DFT results

At the DFT-PBEsol level, bronze-phase titanium(IV) oxide (+1.5% [010] uniaxial strain) shows a distance from titanium to the furthest atom in its first coordination sphere of 2.112 Å and an average strain perpendicular to the loading direction of -0.439 %.